Computed values

Compound & System & Theory & Remark & Log10 of an upper bound on the high-pressure rate constant in s⁻¹ (200 °C) & Log10 of an upper bound on the high-pressure rate constant in s⁻¹ (300 °C) & Log10 of an upper bound on the high-pressure rate constant in s⁻¹ (400 °C) \\
\hline
gas-phase reaction TeMe(NEt2) → TeMe + NEt2 & - & a collision-limit estimate on ωB97M-V//PBE0-D3(BJ) & not checked against measurements; spin-orbit coupling is treated only roughly & 1.3 & 4.4 & 6.5 \\
the gas-phase reaction BH3(NH3) → BH3 + NH3 & - & a collision-limit estimate on CCSD(T)//PBE0-D3(BJ) & not checked against measurements & 5.0 & 7.2 & 8.7 \\
gas-phase reaction GeMeF3 → GeF3 + Me & - & a collision-limit estimate on PBE0-D3(BJ) & not checked against measurements & -20.4 & -13.6 & -8.9 \\
the gas-phase reaction AlMe2(CF3) → AlMe2 + CF3 & - & a collision-limit estimate on PBE0-D3(BJ) & not checked against measurements & -17.4 & -11.2 & -6.9 \\
gas-phase reaction WO(NMe2)4 → WO(NMe2)3 + NMe2 & - & a collision-limit estimate on ωB97M(2)//PBE0-D3(BJ) & not checked against measurements & -4.8 & -0.5 & 2.6 \\
gas-phase reaction [CuH]2 → 2 CuH & - & a collision-limit estimate on CCSD(T)//PBE0-D3(BJ) & not checked against measurements & -0.1 & 2.5 & 4.4 \\
gas-phase reaction Ti(NEt2)4 → Ti(NEt2)3 + NEt2 & - & a collision-limit estimate on ωB97M-V//PBE0-D3(BJ) & not checked against measurements & -13.2 & -7.3 & -3.1 \\
the gas-phase reaction ZrF(OH)3 → Zr(OH)3 + F & - & a collision-limit estimate on r²SCAN-D4//PBE0-D3(BJ) & not checked against measurements & -54.4 & -42.1 & -33.4 \\
gas-phase reaction [AlMeCl2]2 → 2 AlMeCl2 & - & a collision-limit estimate on CCSD(T)//PBE0-D3(BJ) & not checked against measurements & 4.8 & 7.2 & 8.8 \\
the gas-phase reaction InBr3(NCMe) → InBr3 + MeCN & NCMe: acetonitrile & a collision-limit estimate on CCSD(T)//PBE0-D3(BJ) & not checked against measurements & 8.1 & 9.7 & 10.8 \\
gas-phase reaction SnMe3(OSiH3) → SnMe2(OSiH3) + Me & - & a collision-limit estimate on PBE0-D3(BJ) & not checked against measurements & -13.0 & -7.6 & -3.8 \\
gas-phase reaction ZrCl3(NC4H8) → ZrCl3 + NC4H8 & NC4H8: pyrrolidino & a collision-limit estimate on ωB97M(2)//PBE0-D3(BJ) & not checked against measurements & -22.8 & -15.5 & -10.4 \\
the gas-phase reaction BH2F → BH2 + F & - & a collision-limit estimate on r²SCAN-D4//PBE0-D3(BJ) & not checked against measurements & -59.4 & -46.0 & -36.6 \\
the gas-phase reaction Zr(vinyl)Cl3 → ZrCl3 + vinyl & - & a collision-limit estimate on CCSD(T)//PBE0-D3(BJ) & not checked against measurements & -17.8 & -11.5 & -7.1 \\
gas-phase reaction RhH(PF3)4 → Rh(PF3)4 + H & - & a collision-limit estimate on r²SCAN-D4//PBE0-D3(BJ) & not checked against measurements & -16.0 & -10.1 & -5.9 \\
gas-phase reaction Ir(hfac)(CO)2 → Ir(CO)2 + hfac & hfac: hexafluoroacetylacetonato & a collision-limit estimate on r²SCAN-D4//PBE0-D3(BJ) & not checked against measurements; spin-orbit coupling is treated only roughly & -30.4 & -21.4 & -15.2 \\
gas-phase reaction Ag(hfac) → Ag + hfac & hfac: hexafluoroacetylacetonato & a collision-limit estimate on PBE0-D3(BJ) & not checked against measurements & -12.5 & -7.3 & -3.7 \\
gas-phase reaction OsO4 → OsO3 + O & - & a collision-limit estimate on ωB97M(2)//PBE0-D3(BJ) & not checked against measurements & -29.9 & -21.5 & -15.7 \\
the gas-phase reaction ZrCl2(NH2)2 → ZrCl2(NH2) + NH2 & - & a collision-limit estimate on r²SCAN-D4//PBE0-D3(BJ) & not checked against measurements & -26.0 & -18.4 & -13.1 \\
gas-phase reaction ScCp2(NHMe) → ScCp2 + NHMe & - & a collision-limit estimate on ωB97M(2)//PBE0-D3(BJ) & not checked against measurements & -20.8 & -13.7 & -8.8 \\
the gas-phase reaction PCl2(NEt2) → PCl2 + NEt2 & - & a collision-limit estimate on CCSD(T)//PBE0-D3(BJ) & not checked against measurements & -13.8 & -8.0 & -3.9 \\
gas-phase reaction GeMe(OH)3 → GeMe(OH)2 + OH & - & a collision-limit estimate on CCSD(T)//PBE0-D3(BJ) & not checked against measurements & -31.3 & -22.6 & -16.5 \\
gas-phase reaction AsH2(OH) → AsH2 + OH & - & a collision-limit estimate on ωB97M-V//PBE0-D3(BJ) & not checked against measurements & -17.6 & -11.5 & -7.2 \\
gas-phase reaction HfEtCl3 → HfCl3 + Et & - & a collision-limit estimate on ωB97M-V//PBE0-D3(BJ) & not checked against measurements & -14.5 & -8.6 & -4.6 \\